First-principles data

Calculations on NaSi2As2 (C2/m) with r²SCAN yield a formation enthalpy of -0.3 eV/atom.